DFT results

| Formula | System | Functional | Remark | Result |
|---|---|---|---|---|
| aqueous oxidation of the Ge-Ge bond of Ge(OH)2-Ge on an edge of a ten-atom cage cut from germanium and capped with H, as on a (100) face (a cluster model of germanium) by HO2⁻ | 3 extra explicit H2O, [etchant] = 1 M, multistep oxidation pathway | PBE0-D3(BJ)/SMD//B3LYP-D4 | this method missed its lab check; ωB97M-V's barriers for Ge and SiGe are far above those from measured etch rates | overall free-energy barrier ΔG‡ (25 °C, largest climb from the reactants or any earlier minimum) 56.3 kJ/mol; log10 of the per-bond transition state theory rate in s⁻¹ at 25 °C in 1 M etchant 2.9 |
| amorphous Ga-Zn-O with Ga:Zn = 2:1 | O atom (bonded to 3 Ga and 1 Zn; 3.46 Å from the defect) at an O vacancy (charge 0; the missing O was bonded to 2 Ga and 2 Zn; nearest metals Ga at 1.6 Å, Ga at 1.8 Å, Zn at 2.5 Å, Zn at 2.6 Å and Zn at 2.8 Å) | LAK on r2SCAN geometries | such values missed their lab check; a learned potential made the glass | ¹⁷O QCC (C_Q) -0.93 MHz |
| SiO2(101) surface in the α-cristobalite phase with a silanol number of 4.9 OH/nm² (single silanols) | etch step (*O)2HfF2 + H2O(g) → (*O)HfF2(OH) + *OH (H2O breaking the Hf-O back bond; once the site has reacted with 1 HF; Hf in place of the reacting Si atom; the site also has a dative bond to *OH), 1.63 nm² surface cell | RPBE//r2SCAN+rVV10 | r2SCAN+rVV10 missed its lab check on barriers | energy barrier for the reverse reaction 0.07 eV |
| Pmc21 MgZnO2 doped with 1.3×10^21 cm^-3 Sb on Mg sites (6.25% substitution) | long-range-ordered alloy, q = 0 dopant with periodic images, r2SCAN lattice of the undoped host, site point group m, no SOC | r2SCAN | the same calculation in HSE06 missed its lab check; another form is close in energy, and other methods may prefer it; the Fermi level is uncertain | height of the Fermi level above the valence band top 3.688 eV; absorption-edge blueshift 1.043 eV |
| monoclinic gallium oxide | Ge_Ga–Ca_Ga pair, global-minimum configuration found for each charge state | HSEsol | not checked against measurements | charge-state +1 relaxation volume, Fermi level pinned to the valence band edge 9.4 Å^3; relaxation volume (charge state +1, electron reservoir at the CBM) 16.5 Å^3 |
| diamond (carbon) | C_i–Ge_C pair, q = -2 | r2SCAN | such values missed their lab check; one k-point can split like atoms by about 0.3 eV | initial-state C 1s core-level shift ΔEB with respect to the perfect crystal for the atom at 1.1 Å from the defect centre -4.52 eV; carbon 1s initial-state core-level shift (CLS) in binding energy with respect to the pristine crystal, for the one atom with the lower value among 2 inequivalent types 1.2 Å from the center of the defect -6.86 eV; C 1s BE(defective) − BE(pristine), initial state only, single atom, higher-valued of 2 kinds of site at 1.2 Å from the defect centre -5.91 eV; mean initial-state C 1s binding energy shift of 2 atoms at 2.1 Å from the defect centre, relative to the pristine crystal -2.03 eV; mean initial-state C 1s binding energy shift of 2 atoms at 2.2 Å from the defect centre, relative to the pristine crystal -2.49 eV; mean initial-state C 1s binding energy shift of 2 atoms at 2.5 Å from the defect centre, relative to the pristine crystal -2.82 eV |
| Eu-doped antipolar orthorhombic Pbca Hf0.5Zr0.5O2 with 18.8% Eu on the cation sites and 4.69% charge-compensating O vacancies on the O sites | fully relaxed Hf13Zr13Eu6O61 supercell, one special quasi-random structure | r2SCAN+rVV10 | not checked against measurements; the polar phase is strongly distorted; a more distorted form of the stress-free polar phase is lower; the antipolar phase is strongly distorted; a more distorted form of the stress-free antipolar phase is lower | relative energy (polar Pca2_1 phase = 0) -19.6 meV per formula unit |
| amorphous In-Ga-Zn-O (In:Ga:Zn = 5:1:3) | Zn atom (bonded to 4 O; 3.15 Å from the defect) at an O vacancy holding one H (charge -1; as H on metal; the missing O was bonded to 4 In; nearest metals In at 1.7 Å, In at 1.8 Å, In at 2.2 Å, In at 2.4 Å and Zn at 3.2 Å) | HSE06 on r2SCAN geometries | such values missed their lab check; a learned potential made the glass; it may ionize in a larger cell; metals trap two of the electrons, and in HSE06 such forms are almost never as stable as charge +1 | ⁶⁷Zn quadrupolar coupling constant C_Q 16.2 MHz |